{"formula": "trigonal CdMgS4Zn2", "sg": "P3m1, #156", "xc": "PET-MAD-S 1.6 (machine-learned potential)", "lowest optical phonon at the zone centre (negative if imaginary) [cm⁻¹]": 40.05}
{"formula": "V2FePd", "sg": "P4/mmm", "xc": "PBE", "lowest optical phonon at the zone centre (negative if imaginary) [cm⁻¹]": 65.77}